DFT results

r²SCAN predicts that NaBaLaCl6 (#143) has an average volume per atom of 26 Å³/atom.